Calculated properties

| formula | system | theory | remark | result |
|---|---|---|---|---|
| In interstitial near the amorphous Al₂O₃/amorphous InGa₃Zn₂O₈ interface | 4.9 Å into the amorphous Al2O3 from interface 2, bonded to 5 O at charge +3, bonded to 2 O at charge +1 | r2SCAN meta-GGA | one site in one model; one charge is only metastable; includes a wider rearrangement of the stack; the defect moves or rebonds away from this site; the same calculation in HSE06 missed its lab check | E(+3/+2) − EV, with EV of amorphous InGa₃Zn₂O₈ 2.28 eV; E(+3/+1) − EV, with EV of amorphous InGa₃Zn₂O₈ 2.19 eV; E(+2/+1) − EV, with EV of amorphous InGa₃Zn₂O₈ 2.09 eV |
| O interstitial near the amorphous HfO₂/amorphous InGa₃Zn₂O₈ interface | 0.4 Å into the amorphous InGa3Zn2O8 from interface 2, bonded to 1 Ga + 1 Hf + 1 O at charge 0, bonded to 1 Ga + 2 Hf + 1 Zn at charge -2 | HSE06 hybrid DFT | one site in one model; a metastable level; this method missed its lab check | E(-1/-2) − EV, with EV of amorphous InGa₃Zn₂O₈ 1.59 eV; (-1/-2) charge transition level below the CBM of amorphous InGa₃Zn₂O₈ 1.27 eV; E(-1/-2) − EV, with EV of amorphous HfO₂ 1.52 eV; (-1/-2) charge transition level below the CBM of amorphous HfO₂ 4.04 eV |